Calculated properties

| compound | symmetry | method | remark | B/G | longitudinal acoustic velocity [km/s] | transverse elastic wave velocity vt [km/s] | average acoustic velocity [km/s] | Debye characteristic temperature [K] | minimum phonon thermal conductivity [W/(m K)] |
|---|---|---|---|---|---|---|---|---|---|
| KPrP₄O₁₂ | P2₁, #4 | r2SCAN | - | 1.32 | 5.35 | 3.29 | 3.63 | 449 | 1.1 |
| Ba6MgIn5 | Cmmm | r2SCAN | metallic, and in good metals electrons carry most of the heat | 1.62 | 2.87 | 1.67 | 1.86 | 162 | 0.30 |
| C4H8AgNO2S | P212121 | r2SCAN+rVV10 | - | 2.45 | 3.69 | 1.90 | 2.13 | 300 | 0.94 |
| Ca₃PBr₃ | I4₁32, #214 | r2SCAN+rVV10 | - | 1.45 | 4.12 | 2.47 | 2.73 | 266 | 0.54 |